Calculated properties

Within r²SCAN+rVV10, K4CdCl6 [R-3c] is found to have an average Bader volume of K of 20.9 Å³, an average Bader volume of Cd of 15.5 Å³ and an average Bader volume of Cl of 33.4 Å³.
Within r2SCAN, Cu4Au3 [I4/mmm] is found to have a CIELAB lightness of 86, a CIELAB a* of 2, a b* value of 9 and a CIE 1976 a,b chroma of 10.